Calculated properties

compound; case; theory; remark; result
polar orthorhombic (Pca21) ZrO2 with Ga on 3.12% of the cation sites and Ta on 3.12% of the cation sites; stress-free, one quasi-random Zr30GaTaO64 cell, uniform polarization reversal through the tetragonal structure; HSE06 on r2SCAN+rVV10 geometries; not checked against measurements; polarisation switching barrier 28.2 meV per formula unit
polar orthorhombic (Pca21) ZrO2 with Ge on 6.25% of the cation sites; film orientation (001), biaxial strain -3%, one Zr30Ge2O64 SQS, switching path: uniform, via tetragonal; HSE06 on r2SCAN+rVV10 geometries; not checked against measurements; polarisation switching barrier 42.2 meV per formula unit
polar orthorhombic (Pca21) HfO2 with Mg on 3.12% of the cation sites and compensating vacancies on 1.56% of the O sites; (111) film at -3% biaxial strain, one quasi-random Hf31MgO63 cell, uniform polarization reversal with oxygen crossing the cation planes, through Pbcm; r2SCAN+rVV10; not checked against measurements; "polarisation switching barrier 136.4 meV per formula unit; energy of the switched state relative to the initial state, with the dopant sites unchanged 1.0 meV per formula unit; ½ΔP on switching, c-axis component 65.2 μC cm⁻²; out-of-plane component of the spontaneous polarization (Ps) 39.4 μC cm⁻²"
wurtzite GaN with 33.3% Sc on the cation sublattice; (0001) layer under equibiaxial strain of 0%, one Ga32Sc16N48 special quasi-random cell, domain-wall-free polarity inversion through the h-BN-like layered structure; LDA; not checked against measurements; "polarisation switching barrier 308.5 meV per formula unit; energy of the switched state relative to the initial state, with the dopant sites unchanged 0.6 meV per formula unit"
polar orthorhombic (Pca21) ZrO2 with Ga on 6.25% of the cation sites and compensating vacancies on 1.56% of the O sites; stress-free, one quasi-random Zr30Ga2O63 cell, lowest unconstrained path found for polarization reversal in 32 formula units; LDA; not checked against measurements; polarisation switching barrier 26.4 meV per formula unit
polar orthorhombic (Pca21) Hf0.5Zr0.5O2 with Ti on 6.25% of the cation sites; film orientation (111), biaxial strain -3%, one Hf15Zr15Ti2O64 SQS, switching path: uniform, via tetragonal; GGA-PBEsol; not checked against measurements; "polarisation switching barrier 28.4 meV per formula unit; energy of the switched state relative to the initial state, with the dopant sites unchanged -2.2 meV per formula unit; ½ΔP on switching, c-axis component 60.1 μC cm⁻²"
wurtzite AlN with 16.7% Gd on the cation sublattice; (0001) film, in-plane biaxial strain 0%, a single quasi-random Al40Gd8N48 configuration, best (lowest) unconstrained path found for reversing P in 48 f.u.; LDA; not checked against measurements; polarisation switching barrier 66.3 meV per formula unit
polar orthorhombic (Pca21) HfO2 with Gd on 12.5% of the cation sites and Nb on 12.5% of the cation sites; stress-free, one quasi-random Hf24Gd4Nb4O64 cell, lowest unconstrained path found for polarization reversal in 32 formula units; LDA; not checked against measurements; polarisation switching barrier 30.0 meV per formula unit
polar orthorhombic (Pca21) HfO2 with Al on 12.5% of the cation sites and compensating vacancies on 3.12% of the O sites, with the dopants filling adjacent cation planes in turn, normal to the polar phase's c axis; stress-free, Hf28Al4O62 cell, uniform polarization reversal with oxygen crossing the cation planes, through Pbcm; r2SCAN+rVV10; not checked against measurements; "polarisation switching barrier 121.4 meV per formula unit; energy of the switched state relative to the initial state, with the dopant sites unchanged 0.0 meV per formula unit; ½ΔP on switching, c-axis component 74.7 μC cm⁻²"
polar orthorhombic (Pca21) Hf0.5Zr0.5O2 with La on 12.5% of the cation sites and compensating vacancies on 3.12% of the O sites; σ = 0, Hf14Zr14La4O62 SQS (one configuration), homogeneous P reversal through Pbcm, O anions traversing the metal planes; r2SCAN+rVV10; "not checked against measurements; includes an atom's hop to another site"; "polarisation switching barrier 173.0 meV per formula unit; energy of the switched state relative to the initial state, with the dopant sites unchanged 54.0 meV per formula unit; ½ΔP on switching, c-axis component 72.8 μC cm⁻²"
polar orthorhombic (Pca21) Hf0.5Zr0.5O2 with Y on 12.5% of the cation sites and Nb on 12.5% of the cation sites; zero stress, one Hf12Zr12Y4Nb4O64 SQS supercell, coherent switching path through the t-phase; GGA-PBEsol; not checked against measurements; "polarisation switching barrier 34.4 meV per formula unit; energy of the switched state relative to the initial state, with the dopant sites unchanged -3.5 meV per formula unit; ½ΔP on switching, c-axis component 53.5 μC cm⁻²"
Al/F co-substituted polar orthorhombic HfO2, Al at 3.12% of the cation sublattice and F at 1.56% of the anion sublattice; zero pressure, single Hf31AlO63F SQS realization, lowest switching path found with all atoms free to move independently, 32 f.u.; r2SCAN+rVV10; not checked against measurements; polarisation switching barrier 64.1 meV per formula unit
polar orthorhombic (Pca21) HfO2 with Si on 6.25% of the cation sites; film orientation (111), biaxial strain -2%, one Hf30Si2O64 SQS, switching path: uniform, via tetragonal; r²SCAN; "not checked against measurements; the tetragonal structure is distorted"; "polarisation switching barrier 9.4 meV per formula unit; energy of the switched state relative to the initial state, with the dopant sites unchanged 0.3 meV per formula unit; ½ΔP on switching, c-axis component 38.3 μC cm⁻²"
polar orthorhombic (Pca21) ZrO2 with Ca on 3.12% of the cation sites and compensating vacancies on 1.56% of the O sites; film orientation (111), biaxial strain +2%, one Zr31CaO63 SQS, switching path: uniform, via tetragonal; HSE06 on r2SCAN+rVV10 geometries; not checked against measurements; polarisation switching barrier 18.6 meV per formula unit
wurtzite GaN with 8.33% Y on the cation sublattice; (0001) layer under equibiaxial strain of +1%, one Ga44Y4N48 special quasi-random cell, domain-wall-free polarity inversion through the h-BN-like layered structure; GGA-PBEsol; not checked against measurements; "polarisation switching barrier 436.3 meV per formula unit; energy of the switched state relative to the initial state, with the dopant sites unchanged 0.3 meV per formula unit"
polar orthorhombic (Pca21) Hf0.5Zr0.5O2 with Ca on 3.12% of the cation sites and compensating vacancies on 1.56% of the O sites; (111) film at +2% biaxial strain, one quasi-random Zr16Hf15CaO63 cell, uniform polarization reversal through the tetragonal structure; LDA; "not checked against measurements; the tetragonal structure is no minimum here, so the path may pass by others"; "polarisation switching barrier 26.3 meV per formula unit; energy of the switched state relative to the initial state, with the dopant sites unchanged 8.0 meV per formula unit; ½ΔP on switching, c-axis component 46.0 μC cm⁻²"
wurtzite AlN with Sc on 8.33% of the cation sites; (0001) film at -3% biaxial strain, one quasi-random Al44Sc4N48 cell, uniform polarization reversal through the layered hexagonal structure; HSE06 on r2SCAN+rVV10 geometries; not checked against measurements; polarisation switching barrier 637.7 meV per formula unit
wurtzite Al0.67Sc0.33N with Ca on 8.33% of the cation sites and O on 8.33% of the anion sites; stress-free, one quasi-random Al28Sc16Ca4N44O4 cell, lowest unconstrained path found for polarization reversal in 48 formula units; HSE06 on r2SCAN+rVV10 geometries; not checked against measurements; polarisation switching barrier 61.1 meV per formula unit
polar orthorhombic (Pca21) HfO2 with Pb on 3.12% of the cation sites and compensating vacancies on 1.56% of the O sites; σ = 0, Hf31PbO63 SQS (one configuration), homogeneous P reversal through Pbcm, O anions traversing the metal planes; r²SCAN; not checked against measurements; "polarisation switching barrier 170.1 meV per formula unit; energy of the switched state relative to the initial state, with the dopant sites unchanged 0.0 meV per formula unit; ½ΔP on switching, c-axis component 67.7 μC cm⁻²"
wurtzite GaN with 33.3% Y on the cation sublattice; (0001) film, in-plane biaxial strain +2%, a single quasi-random Ga32Y16N48 configuration, best (lowest) unconstrained path found for reversing P in 48 f.u.; GGA-PBEsol; not checked against measurements; polarisation switching barrier 48.1 meV per formula unit
charge-compensated La/Ti co-doped polar orthorhombic Hf0.5Zr0.5O2 (Pca2_1) with La on 12.5% and Ti on 6.25% of cation sites and vacancies on 3.12% of O sites; stress-free cell, one SQS of composition Hf13Zr13La4Ti2O62, uniform +P to -P reversal, polar ↔ spacer layers; r2SCAN+rVV10; "not checked against measurements; includes an atom's hop to another site"; "polarisation switching barrier 40.9 meV per formula unit; energy of the switched state relative to the initial state, with the dopant sites unchanged 35.4 meV per formula unit; ½ΔP on switching, c-axis component 40.3 μC cm⁻²"
wurtzite Al0.67Sc0.33N with B on 4.17% of the cation sites; stress-free, one quasi-random Al30Sc16B2N48 cell, lowest unconstrained path found for polarization reversal in 48 formula units; HSE06 on r2SCAN+rVV10 geometries; not checked against measurements; polarisation switching barrier 45.4 meV per formula unit
polar orthorhombic (Pca21) HfO2 with In on 18.8% of the cation sites and compensating vacancies on 4.69% of the O sites; zero pressure, single Hf26In6O61 SQS realization, lowest switching path found with all atoms free to move independently, 32 f.u.; r²SCAN; not checked against measurements; polarisation switching barrier 44.8 meV per formula unit
charge-compensated La/Ga co-doped polar orthorhombic Hf0.5Zr0.5O2 (Pca2_1) with La on 3.12% and Ga on 3.12% of cation sites and vacancies on 1.56% of O sites; zero pressure, single Hf15Zr15LaGaO63 SQS realization, lowest switching path found with all atoms free to move independently, 32 f.u.; HSE06 on r2SCAN+rVV10 geometries; "not checked against measurements; the saddle is unconfirmed"; polarisation switching barrier 21.6 meV per formula unit